{"compound": "4H-SiC", "system": "substitutional B impurity at the C site next to a substitutional Be impurity at the Si site (BC–BeSi), 4H polytype, charge 0, spin 1/2, on the hexagonal site of Si and the quasi-cubic site of C, about Cs symmetry, nucleus: Si with 3 C at 1.87 to 1.90 Å and 1 B at 1.96 Å, 1.96 Å from the atom with the most spin, mean of 2 alike", "method": "PBEsol on HSE06 geometries", "remark": "this charge is never the stable one; probably depends on the cell's size", "local spin population from Voronoi analysis [electrons]": 0.025}
{"compound": "wurtzite GaN", "space_group": "P63mc", "system": "Ir on Ga's site, charge -1, spin 3/2, about C3v symmetry, nucleus: Ga with 4 N at 1.93 to 1.95 Å, 6.38 Å from the atom with the most spin, mean of 6 alike", "method": "DD-PBE0 on HSE06 geometries", "local spin population from Voronoi analysis [electrons]": 0.001}
{"compound": "amorphous In-Ga-Zn oxide (In:Ga:Zn = 2:1:3)", "system": "O atom (neighbours Ga at 1.84 Å (which has 4 O), Zn at 2.01 Å (3 O), Zn at 2.07 Å (4 O), In at 2.23 Å (6 O); 2.29 Å from the defect) at an O vacancy (charge +2; the missing O was bonded to 1 Ga and 2 Zn; nearest metals Zn at 2.0 Å, Ga at 2.4 Å, Zn at 2.7 Å, Zn at 2.8 Å and Ga at 3.3 Å)", "method": "r2SCAN with half a core hole", "remark": "such values missed their lab check; a learned potential made the glass; includes a lasting rearrangement of the glass", "shift in the O K-edge absorption threshold with respect to the same atom without the defect [eV]": 0.49, "O K-edge XAS centroid shift vs. the same atom in the defect-free structure [eV]": -0.13}
{"compound": "aqueous Si(OSiH3)3-OSiH3 + H2PO4⁻ reaction (Si–O cleavage, SiO2 cluster model)", "system": "with 3 extra explicit water molecules and 1 M etchant, via an associative route", "method": "PBE0-D3(BJ)/SMD//B3LYP-D4", "remark": "this method missed its lab check", "free energy of activation ΔG_act (25 °C, max. rise from reactants or any prior minimum) [kJ mol⁻¹]": 61.1, "log10 of the reaction rate per bond in 1/s from the Eyring equation at 25 °C with 1 M etchant": 2.1}
{"compound": "5-atom Pd cluster on α-SiO2(101) (cristobalite) with a surface F density of 4.9 nm⁻²", "system": "lowest-energy isomer identified, without surface reaction", "method": "rev-vdW-DF2", "remark": "the same calculation in r2SCAN+rVV10 missed its lab check", "E/atom above the bulk metal [eV]": 2.07, "Eb/n relative to isolated gas-phase atoms (positive = bound) [eV]": 1.95}
{"compound": "gas-phase protolysis Mo(N(CH3)2)4 + HCOOH → Mo(N(CH3)2)3(HCOO) + HN(CH3)2", "method": "ωB97X-D3(BJ)", "ΔSr(T = 298 K, P = 1 bar) [J/(mol K)]": 0.6, "ZPE contribution to the enthalpy of reaction [kJ mol⁻¹]": 6.6}
{"compound": "a free-standing (-111) film of 6 cation layers cut from monoclinic (P21/c) Hf0.5Zr0.5O2", "system": "Hf and Zr in alternate planes, with 2 H2O taken up on each face, doped with 2 Gd for Hf and 1 O vacancy per 44 Å² cell, dopants in the middle layers", "method": "r2SCAN+rVV10", "remark": "not checked against measurements", "energy of solution of bixbyite Gd2O3 with formation of monoclinic HfO2 [eV per Gd]": 0.728}
{"compound": "second transition state in the aqueous cleavage of the Si-H bond of SiH(SiH3)2-H (a cluster model of silicon) by HF", "system": "6 further explicit waters, etchant at 1 mol/L, associative path; at this point: Si-H breaks and H transfer", "method": "B3LYP-D4/C-PCM", "Si(central)–H(leaving) bond length [Å]": 1.844, "abs(ν_imag) [cm⁻¹]": 1020}